First-principles data

Formula & Symmetry & Case & Functional & Remark & Spin-up minus spin-down p occupation in the atom's PAW sphere [electrons] \\
\hline
A-type lanthanum sesquioxide & - & Al_La–Al_La pair, charge +1, spin 1/2, about C1 symmetry, nucleus: O with 4 La at 2.37 to 2.48 Å, 2.96 Å from the atom with the most spin & DFT-HSE06 & - & 0.021 \\
ordered Hf0.5Zr0.5O2 & Pc & F_O–Ti_Hf pair, polar orthorhombic phase, Hf and Zr in alternate (001) planes, charge +2, spin 1/2, on the O site with 1 Hf and 2 Zr at a mean 2.11 Å, about C1 symmetry, nucleus: O with 2 Hf at 2.06 to 2.11 Å and 1 Zr at 2.19 Å, 2.78 Å from the atom with the most spin & DFT-HSE06 & - & 0.023 \\
zircon-type hafnium(IV) silicate & - & Co_Hf center, charge -1, spin 2, about C2v symmetry, nucleus: O with 1 Si at 1.59 Å and 1 Hf at 2.01 Å, 2.64 Å from the atom with the most spin, mean of 2 alike & DFT-HSE06 & - & 0.015 \\
o-hafnium(IV) oxide & Pca21 & F_O–Sr_Hf pair, charge 0, spin 1/2, on the O site with 3 Hf at a mean 2.10 Å, about C1 symmetry, nucleus: O with 1 O at 2.07 Å and 4 Hf at 2.17 to 2.33 Å, 2.07 Å from the atom with the most spin & DFT-HSE06 & this charge is never the stable one; the electron may be partly the host's own & 0.308 \\
β-trisilicon tetranitride & - & Pd_Si center, charge +1, spin 1/2, about Cs symmetry, nucleus: N with 3 Si at 1.71 to 1.73 Å, 4.39 Å from the atom with the most spin & DFT-HSE06 & - & 0.023 \\
baddeleyite (zirconium(IV) oxide) & - & Al_Zr–Al_Zr pair, charge -1, spin 1/2, about C1 symmetry, nucleus: O with 1 Al at 1.92 Å and 1 Zr at 2.22 Å, with the most spin & DFT-HSE06 & this charge is never the stable one & 0.633 \\
sapphire (aluminum(III) oxide) & - & Zn_Al–H_i pair, charge +2, spin 1, about C1 symmetry, nucleus: O with 3 Al at 1.88 to 2.00 Å, 2.72 Å from the atom with the most spin & DFT-HSE06 & - & 0.626 \\
wurtzite aluminium nitride & P63mc & B_Al–Sc_Al pair, charge -1, spin 1/2, about C1 symmetry, nucleus: N with 4 Al at 1.89 to 1.94 Å and 1 Sc at 2.86 Å, 2.86 Å from the atom with the most spin & DFT-HSE06 & - & 0.012 \\
argutite (germanium(IV) oxide) & - & Mo_Ge center, charge 0, spin 1, about D2h symmetry, nucleus: O with 2 Ge at 1.87 Å and 1 Mo at 1.97 Å, 1.97 Å from the atom with the most spin, mean of 2 alike & DFT-HSE06 & - & -0.015 \\
C & Fd-3m & B on C's site next to Be on C's site, charge 0, spin 1/2, about Cs symmetry, nucleus: Be with 3 C at 1.60 to 1.68 Å and 1 B at 2.03 Å, part of the defect, 1.68 Å from the atom with the most spin & DFT-HSE06 & probably depends on the cell's size & 0.088 \\
hexagonal gallium mononitride & - & Ge_Ga–N_i pair, charge +1, spin 1/2, about C1 symmetry, nucleus: N with 1 N at 1.33 Å, 1 Ge at 1.80 Å and 1 Ga at 1.91 Å, part of the defect, 1.33 Å from the atom with the most spin & DFT-HSE06 & - & 0.186 \\
bixbyite diindium trioxide & - & Ga_In–Ga_In pair, charge +1, spin 1/2, on the In site with 6 O at a mean 2.18 Å and the In site with 6 O at a mean 2.19 Å, about C1 symmetry, nucleus: O with 1 Ga at 2.08 Å and 2 In at 2.19 to 2.31 Å, with the most spin & DFT-HSE06 & - & 0.677 \\
C-type yttrium sesquioxide & - & Si_Y–H_i pair, charge +1, spin 1/2, on the Y site with 6 O at a mean 2.28 Å, about C1 symmetry, nucleus: O with 1 Si at 1.67 Å and 3 Y at 2.36 to 2.54 Å, 1.67 Å from the atom with the most spin & DFT-HSE06 & this charge is never the stable one & 0.047 \\
BN & F-43m & O on N's site next to interstitial H, charge +1, spin 1/2, about C3v symmetry, nucleus: N with 4 B at 1.54 to 1.57 Å, 4.54 Å from the atom with the most spin, mean of 3 alike & DFT-HSE06 & this charge is never the stable one & 0.005 \\
quartz (silicon(IV) oxide) & P3221 & P_Si–Sn_Si pair, charge 0, spin 1/2, about C1 symmetry, nucleus: O with 1 Si at 1.60 Å and 1 Sn at 2.02 Å, 2.02 Å from the atom with the most spin & DFT-HSE06 & - & 0.153 \\
monoclinic gallium sesquioxide & - & Ca_Ga–F_O pair, charge +1, spin 1/2, on the O site with 3 Ga at a mean 1.91 Å and the Ga site with 6 O at a mean 2.00 Å, about C1 symmetry, nucleus: O with 3 Ga at 1.84 to 1.97 Å, 2.79 Å from the atom with the most spin & DFT-HSE06 & - & 0.058 \\